DFT results

r2SCAN run on lithium zinc arsenide (LiZnAs) (P63/mmc, #194) finished: effective mass of electrons = 0.11 m_e